We ran PBE0-D3(BJ) on r2SCAN+rVV10 geometries on the reaction W-O + H2O → W-OH + H-O of one molecule with one W-O bond in WO₃ in the amorphous state (for one representative 1.94 Å W–O bond, attacked W coordinated by 6 O, leaving O by 2 W, W–O–W angle 121°) (remark: the same calculation in r2SCAN+rVV10 missed its lab check on reaction energies; a learned potential made the glass; other bonds change too; its cells are open ones, with large voids; the search is unsure in glasses with a metal) and found that its reaction energy relative to the gas-phase molecule and the pristine glass (negative = exothermic) is 0.13 eV.
We ran r2SCAN+rVV10//rev-vdW-DF2 on the surface step HfF* + H* → Hf* + HF* on Si-terminated HfSi(210) (axes b < c < a) (remark: this method puts whole depositions too far uphill) and found that its reaction energy with each species adsorbed separately is 2.46 eV.
When the elementary step cyclo[CCH₂CHCHCCHCHCH]* + O* -> cyclo[CCHCHCHCCHCHCH]* + OH* on the Rh(100) surface is calculated with RPBE//rev-vdW-DF2 (remark: not checked against measurements), the reaction energy with each species adsorbed separately is -0.23 eV.
We ran optB88-vdW//rev-vdW-DF2 on the splitting of adsorbed Ta(CH₃O)(NH₂) into adsorbed Ta(CH₃O)(NH) and one hydrogen adatom on the nitrogen-terminated (10-11) plane of epsilon-phase TaN (remark: this method puts whole depositions too far uphill) and found that its reaction energy with each species adsorbed separately is -1.04 eV.
When the etch step Br2(g) → 2 Br (each on 1 Cu), with the surface's Cu-Cu formed, and Cu-Cu and Cu-Cu parted (Br2 breaking its Br-Br bond) on bare Cu2O(111) (1.24 nm² cell) is calculated with RPBE//r2SCAN+rVV10 (remark: not checked against measurements; the surface is metastable, as it has a lower form), the reaction energy from separated reactants to product is -2.68 eV.
We ran optB88-vdW//rev-vdW-DF2 on the reaction CHC(O)O* → CO2* + CH* on Pt(111) (remark: not checked against measurements) and found that its reaction energy with each species adsorbed separately is -1.09 eV.
When CHNH₂(ads) → NH₂(ads) + CH(ads) on η2-phase CuAl(001), Al/Cu-terminated, Miller indices referred to axes b < c < a is calculated with RPBE//rev-vdW-DF2 (remark: not checked against measurements), the reaction energy with each species adsorbed separately is -0.76 eV.
We ran optB88-vdW//rev-vdW-DF2 on the reaction CHC* → CH* + C* on Al-terminated D023-ZrAl3(110) (remark: not checked against measurements) and found that its reaction energy with each species adsorbed separately is -0.14 eV.
When the reaction SnCl3* + H* → SnCl2* + HCl(g) (elimination from an adsorbed fragment; the group's Cl leaves with the other site's H) at two bonded surface atoms (Ge-SnCl3 and Ge-H) on H-covered Ge(110) surface, apart from the reacting sites (in-plane supercell area 1.36 nm²) is calculated with HSE06-D3(BJ)//r2SCAN+rVV10 with a ωB97M-V cluster correction (remark: not checked against measurements; the path's product lies well above the lowest), the overall reaction energy, products separated is 2.18 eV.
When the elementary step CH₃CH₂OH* → CH₃CH₂O* + H* on Cl-covered Mo(110) with 8.9 preadsorbed Cl atoms per nm² (slab cell with a surface area of 1.12 nm²) is calculated with optB88-vdW//rev-vdW-DF2 (remark: not checked against measurements; the layer rearranges into a higher form than its reference, and a lower one may exist), the reaction energy with each species adsorbed separately is -0.51 eV.
When the reaction Si3H8* → SiH3SiH2SiH2* + H* on Si-terminated tetragonal WSi2(112) precovered with 9.6 Si per nm² (1.24 nm² cell) is calculated with r2SCAN+rVV10//rev-vdW-DF2 (remark: not checked against measurements; the surface itself rearranges), the reaction energy with each species adsorbed separately is -1.32 eV.
When the reaction Mo(NH3)Cp2* → MoCp2* + NH3* on Mo/N-terminated β-Mo2N(001) is calculated with rev-vdW-DF2 (remark: this method puts whole depositions too far uphill; an adsorbate's ring lies on the surface, and has nearly left its metal; the program warned about an electronic state), the reaction energy with each species adsorbed separately is -0.74 eV.
We ran PBE0-D3(BJ) on r2SCAN+rVV10 geometries on the reaction Zn-O + H2 → Zn-H + H-O of one molecule with one Zn-O bond in InGaZnO₄ in the amorphous state (single typical site, bond length 2.05 Å, first shell of target Zn: 5 O, of leaving O: 2 In and 2 Zn, angles to the bond at O: 94°, 101°, 118°) (remark: the same calculation in r2SCAN+rVV10 missed its lab check on reaction energies; a learned potential made the glass; other bonds change too; the search is unsure in glasses with a metal; reducing the cations instead may be far more favourable) and found that its reaction energy relative to the gas-phase molecule and the pristine glass (negative = exothermic) is 1.23 eV.
When the reaction Te-O + HF → Te-F + H-O of one molecule with one Te-O bond in TeO₂ in the amorphous state (at one 1.84 Å bond picked for a low transition state and for a low product, with the attacked Te bonded to 3 O, and the leaving O to 1 Te) is calculated with PBE0-D3(BJ) on r2SCAN+rVV10 geometries (remark: the same calculation in r2SCAN+rVV10 missed its lab check on reaction energies; a learned potential made the glass; the molecule splits at another bond first; the attacked bond doesn't fully break), the reaction energy relative to the gas-phase molecule and the pristine glass (negative = exothermic) is -1.10 eV.
When CHCNH(ads) → CHCN(ads) + H(ads) on CoSi₂(110) with mixed Co/Si termination is calculated with optB88-vdW//rev-vdW-DF2 (remark: not checked against measurements), the reaction energy with each species adsorbed separately is 0.00 eV.
We ran r2SCAN+rVV10 on the etch step (*Si)2SiBr2 + Br2(g) → (*Si)SiBr3 + *SiBr (Br2 breaking the Si-Si back bond; once the site has reacted with 1 Br2) on silicon (100)-(2×1) with a single bromine on each dimer atom (1.18 nm² slab cell) (remark: not checked against measurements; a ligand bridges two atoms, which the equation doesn't show; includes the strain of a crowded layer; one ligand starts as a bridge to another atom; other bonds change too) and found that its reaction energy from the separated reactants to the product is -1.23 eV.
We ran r2SCAN+rVV10 on the reaction SiH2Cl* → SiH2* + Cl* (decomposition of an adsorbed fragment; the group's Cl moves to a surface Si atom that is three or more bonds from its site, and its Si atom bonds to a surface Si atom that is two bonds from its site) at the two atoms of one dimer (Si-SiH2Cl and Si-Cl) on otherwise bare Si(001)-2×1 with one P atom in the nearest like top site that isn't bonded to the site (in-plane supercell area 2.36 nm²) (remark: not checked against measurements; a state with two lone dangling bonds may have a lower, spin-polarized form; its electronic state is in doubt; the reference surface relaxed to a lower form) and found that its reaction energy (ΔE_rxn) is -0.61 eV.
We ran rev-vdW-DF2 on the reaction Ru(C2H5)Cp(CO)2* → Ru(CH3CH)Cp(CO)2* + H* on Ru(10-11) (remark: this method puts whole depositions too far uphill; an adsorbate's ring lies on the surface, and has nearly left its metal) and found that its reaction energy with each species adsorbed separately is -1.10 eV.
When the reaction cyclo[CCH(O)CH2CH2CHCHCH2CH2]* → cyclo[CCH(O)CH2CH2CCHCH2CH2]* + H* on Ir(100) is calculated with optB88-vdW//rev-vdW-DF2 (remark: not checked against measurements), the reaction energy with each species adsorbed separately is -0.54 eV.
We ran optB88-vdW//rev-vdW-DF2 on the reaction Ni(tmeda)Cl2* → Ni(CH3N(CH2)CH2CH2N(CH3)CH3)Cl2* + H* on Al-terminated Ni2Al3(10-11) (tmeda: tetramethylethylenediamine) (remark: this method puts whole depositions too far uphill) and found that its reaction energy with each species adsorbed separately is -0.32 eV.
When the reaction Cu(dmap)* → Cu(CH3N(CH3)CH2C(CH3)O)* + H* on Al/Cu-terminated θ-CuAl2(101) (dmap: 1-dimethylamino-2-propoxide) is calculated with rev-vdW-DF2 (remark: this method puts whole depositions too far uphill), the reaction energy with each species adsorbed separately is 0.79 eV.
We ran rev-vdW-DF2//r2SCAN+rVV10 on the reaction N-SiH2(NHtBu)* + N → N-SiH(NHtBu)* + NH (hydrogen abstraction by a radical; following N-H* + SiH2(NHtBu)2 → N-SiH2(NHtBu)* + tBuNH2; the grafted Si is bonded to one NH of the surface) on β-phase Si₃N₄(0001) at coverages of 6.0 NH₂ nm⁻² and 6.0 NH nm⁻² (A_cell = 1.50 nm²) (remark: not checked against measurements) and found that its net energy change from isolated reactants to isolated products is 0.24 eV, its overall reaction energy at the most favourable site found (isolated reactants → isolated products) is 0.14 eV, its reaction energy ΔE from non-interacting reactants to adsorbed products, desorption not included is -0.04 eV and its desorption energy of the gas-phase product is 0.28 eV.
We ran RPBE//rev-vdW-DF2 on RuCl₂(CO)₃(a) → RuCl₂(CO)₂(a) + CO(a), RuAl(110), Al/Ru termination (remark: this method puts whole depositions too far uphill) and found that its reaction energy with each species adsorbed separately is -0.75 eV.
We ran optB88-vdW//rev-vdW-DF2 on the reaction CHCHC* → CHCC* + H* on Si-terminated ZrSi2(021) (axes c < a < b) (remark: not checked against measurements) and found that its reaction energy with each species adsorbed separately is 0.23 eV.